- vacant O site in low-density amorphous InGaZnO4 (mass density 5.53 g/cm³): HISS (remark: a learned potential made the glass; not checked against measurements) σ_sites of the minimum single-hop vacancy hopping barrier, q = +2 0.44 eV
- two H trapped at one O vacancy in amorphous In–Ga–O with an In:Ga cation ratio of 1:1: DD-PBE0 (remark: a learned potential made the glass; not checked against measurements) s.d. among sites of the barrier for the easiest single hop taking two metal-bound hydrogen atoms to one metal-bound hydrogen atom and an OH group (defect charge 0) 0.15 eV, σ(Ea,min) over sites for a single metal-to-metal H hop, q = 0 0.61 eV
- H at an interstitial site in amorphous In-Ga-Zn oxide (In:Ga:Zn = 4:2:3 at. ratio): HSE06 (relaxed in HSE06) (remark: a learned potential made the glass; not checked against measurements) std. dev. over sites of the lowest single-hop barrier for the proton to move to another O, charge +1 0.28 eV
- H at an interstitial site in amorphous In-Ga-Zn oxide (In:Ga:Zn = 2:1:3 at. ratio): DD-PBE0 (remark: a learned potential made the glass; not checked against measurements; only 10 of 28 sites gave a value; in r2SCAN it would probably ionise first at some sites; a larger cell would probably lower r2SCAN's barrier at most sites) standard deviation among sites of the lowest single-hop barrier for hydrogen hopping from a metal to a hydroxyl, charge state -1 0.32 eV
- oxygen vacancy (V_O) in amorphous indium zinc oxide with In:Zn = 1:5: HISS (remark: a learned potential made the glass; not checked against measurements) σ_sites of the minimum single-hop vacancy hopping barrier, q = +2 0.37 eV
- two H trapped at one O vacancy in amorphous In–Zn–O with an In:Zn cation ratio of 1:3: DFT-HSE06 (remark: a learned potential made the glass; not checked against measurements; in r2SCAN it would probably ionise first at some sites; a larger cell would probably lower r2SCAN's barrier at some sites) s.d. among sites of the barrier for the easiest single hop taking two metal-bound hydrogen atoms to one metal-bound hydrogen atom and an OH group (defect charge 0) 0.32 eV
- doubly H-occupied O vacancy in amorphous indium gallium zinc oxide (In:Ga:Zn = 1:1:2): DFT-HSE06 (remark: a learned potential made the glass; not checked against measurements; in r2SCAN it would probably ionise first at some sites) σ(Ea,min) over sites for a single metal-to-metal H hop, q = 0 0.39 eV, standard deviation among sites of the lowest energy barrier for two metal-bonded hydrogen atoms to combine into H2 in a single hop (charge 0) 0.37 eV, s.d. among sites of the barrier for the easiest single hop taking two metal-bound hydrogen atoms to one metal-bound hydrogen atom and an OH group (defect charge 0) 0.45 eV
- H at an interstitial site in amorphous In-Ga-Zn oxide (In:Ga:Zn = 1:3:2 at. ratio): DFT-HSE06 (remark: a learned potential made the glass; not checked against measurements) std. dev. over sites of the lowest single-hop barrier for the proton to move to another O, charge +1 0.23 eV
- oxygen vacancy (V_O) in amorphous indium gallium oxide with In:Ga = 3:1: DFT-HSE06 (remark: a learned potential made the glass; not checked against measurements) σ_sites of the minimum single-hop vacancy hopping barrier, q = +2 0.22 eV
- H at an interstitial site in amorphous In-Ga-Zn oxide (In:Ga:Zn = 3:1:1 at. ratio): HISS (remark: a learned potential made the glass; not checked against measurements; only 6 of 32 sites gave a value; a larger cell would probably lower r2SCAN's barrier at most sites) standard deviation among sites of the lowest single-hop barrier for hydrogen hopping from a metal to a hydroxyl, charge state -1 0.26 eV
- oxygen vacancy in amorphous Ga2O3: HSE06 (relaxed in HSE06) (remark: a learned potential made the glass; not checked against measurements) σ_sites of the minimum single-hop vacancy hopping barrier, q = +2 0.31 eV
- interstitial hydrogen in amorphous indium gallium oxide (In:Ga = 1:2): HISS (remark: a learned potential made the glass; not checked against measurements) std. dev. over sites of the lowest single-hop barrier for the proton to move to another O, charge +1 0.42 eV